## Ta5Pt2 (I4/mmm)
EAM (force field) results
remark: doubtful: it relaxed to a cell whose proportions differ from the given one's by over 8%
bulk modulus: 192 GPa